Simulation summary

| Formula | Symmetry | System | Method | Remark | Result |
|---|---|---|---|---|---|
| clean (-111) face of ZrO2 in the monoclinic phase | - | F atom (in C2F3O2; bonded to C; one of 3 alike) of reacted CF3COOH (split into C2F3O2 (on Zr) and H (on O)), coverage 0.75 per nm² | r²SCAN ΔSCF on r²SCAN+rVV10 geometries | its lab check passed, but had no case like this; other products may be lower | EB(F 1s) (adsorbate-free surface E_vac = 0, calibrated to one experimental line) 693.02 eV |
| aqueous conversion of [Ni(C2H3O2)3(H2O)3]⁻ (octahedral, triplet, ligand bound by 3 carboxyl O) to [Ni(C2H3O2)3(H2O)2]⁻ (octahedral, triplet, ligand bound by 4 carboxyl O) | - | balanced by liquid water; ligand, in any protonation state: acetate | PBE0-D3(BJ)/SMD//B3LYP-D4 with no outer waters | not checked against measurements | ΔG° at 25 °C -0.8 kJ mol⁻¹ |
| Mg_5 cluster on the clean TaC(100) surface | - | unreacted with the surface | RPBE | the same calculation in r2SCAN+rVV10 missed its lab check; a larger cell may hold a lower, longer shape | E(heaped or upright) − E(flat-lying) 0.34 eV |
| GaN | F-43m | cleavage on the (110) plane, cut between atomic planes 1.59 Å apart, with Ga and N outermost on both sides | r2SCAN | - | unrelaxed E_sep (opening δ = 0.15 Å) 0.188 J m⁻²; unrelaxed E_sep (opening δ = 0.3 Å) 0.628 J m⁻²; unrelaxed E_sep (opening δ = 0.45 Å) 1.181 J m⁻²; unrelaxed E_sep (opening δ = 0.52 Å) 1.452 J m⁻²; unrelaxed E_sep (opening δ = 0.6 Å) 1.759 J m⁻²; unrelaxed E_sep (opening δ = 0.8 Å) 2.485 J m⁻² |
| Al substituting for Mo at the coincidence interface of tetragonal MoSi2(110) with N-terminated WC-type TaN(0001) | - | one solute atom per 0.71 nm², matched at 4:9 surface cells, rotated by 0.1°, TaN strained by 2.8% and 2.5% | PBEsol | the same calculation in r2SCAN missed its lab check; an idealized interface, with no sites tried inside the TaN; a lower, rearranged form isn't counted; the fracture surfaces are metastable | change in ideal work of separation per segregant atom, Rice-Wang thermodynamic model, segregant on the MoSi2 fracture surface (negative if embrittling) -0.44 eV |
| the Si adatom on Si-terminated C11b MoSi2(112) | - | top atoms shifted to the lowest form found in the cut's own cell | PBEsol | the same calculation in r2SCAN missed its lab check on pure metals' adatoms; a lower path may exist; may depend on the cell's size; this form of the face wouldn't be stable in equilibrium | barrier height for migration along the [11-1] direction 0.87 eV |
| amorphous In-Ga-Zn-O (In:Ga:Zn = 2:3:1) | - | O atom (bonded to 3 Ga at 1.87 to 1.91 Å), defect-free, quenched sample 3 | r²SCAN with semicore states | such values missed their lab check; a learned potential made the glass | C_Q(¹⁷O) 6.07 MHz |
| Ta (tantalum) | Im-3m | He_i at the pure edge dislocation, b = (1/2)⟨111⟩,, Burgers vector 1/2⟨111⟩, line along ⟨112⟩, glide plane (110), one defect per 8.0 Å of line | PBEsol | - | nearest-neighbor distance of He in the bulk 1.99 angstrom; q_Löwdin(He), bulk 0.26 e |
| the reactant complex of the gas-phase protolysis Ru(OH)Cl3 + H2O → Ru(OH)2Cl2 + HCl | - | singlet | ωB97X-D3(BJ) | - | Ru–Cl separation for the bond that undergoes scission in the reaction 2.19 angstrom; Mayer bond order of the Ru–Cl bond broken in the reaction 1.00; H–O separation for the bond that undergoes scission in the reaction 0.97 angstrom; Mayer bond order of the H–O bond broken in the reaction 0.95; Ru-O bond distance (bond that forms during the reaction) 2.19 angstrom; Ru–O Mayer BO (bond made in the reaction) 0.36 |
| gaseous Ir(NH2)3 | - | name: triamidoiridium | binary-encounter-Bethe (BEB) theory on G0W0 levels//ωB97X-D3(BJ) | not checked against measurements | maximum total ionisation cross section by electron impact 17.4 Å²; electron energy at the ionization cross section maximum 70 eV |
| outward diffusion of N at the Al-terminated γ-TiAl(110) surface | - | indices of the four-atom cell, 1.5 N atoms/nm², from its most stable site up to 2.15 Å deep to that on the surface | BEEF-vdW on rescaled rev-vdW-DF2 geometries | not checked against measurements | zero-point-exclusive overall barrier height 1.80 eV |
| defect complex of Sn_Ga and F near the interface of amorphous HfO2 on amorphous InGaZnO4 | - | 6.2 Å into the amorphous InGaZnO4 from interface 1 | r2SCAN | one site in one model; not checked against measurements | binding energy versus interstitial F 5.0 Å into amorphous InGaZnO4, positive if bound, p-type limit with EF at the a-InGaZnO4 VBM 0.24 eV; E_bind (> 0 if bound) relative to interstitial F 5.0 Å into amorphous InGaZnO4, EF at mid-gap (a-InGaZnO4) 0.24 eV; F dissociation energy to interstitial F 5.0 Å into a-InGaZnO4, EF at the CBM of a-InGaZnO4 0.24 eV |
| rutile SnO2 | P42/mnm | Ru migration by the interstitial mechanism, path: the lowest for long-range travel, charge +2 | PBEsol | a change of spin could lower the barrier; a rival form or path lies close; not checked against measurements | volume of migration, defined as +∂Em/∂p 2.3 Å3 |
| F/a-Al2O3 at 7.2 F atoms nm⁻² | - | O atom (bonded to H and O, and to Al of the surface) of intact adsorbed H2O2, coverage 0.90 per nm² | r²SCAN ΔSCF on r²SCAN+rVV10 geometries | its lab check passed, but had no case like this; one small patch, and a learned potential made the glass; the surface is metastable, as it has a lower form; a bond of the surface opens | ΔBE_initial(O 1s) vs. substrate peak 3.38 eV |
| gas-phase dissociative electron attachment e⁻ + ZnCpMe → ZnMe + Cp⁻ | - | - | CCSD(T)//ωB97X-D3(BJ) | not checked against measurements | 0 K thermochemical threshold energy 1.58 eV |
| bixbyite indium oxide | - | complex of In-site Al and In-site W (AlIn–WIn), charge +3, on the In site with 6 O at 2.13 to 2.23 Å, atom: Al with 5 O at 1.82 to 2.00 Å, part of the defect | HSE06 ΔSCF on r²SCAN geometries | such values missed their lab check, which had only other elements | Al 2p BE shift referenced to the aluminum-on-indium defect with charge 0 1.00 eV |